DFT results

Sr2ScAuS6 (space group Fm-3m) | PET-OMat-S (machine-learned potential) | energy of formation -0.97 eV per atom
Sr2CaIn2As4 (space group C2/m) | r2SCAN | volume 27.4 Å³ per atom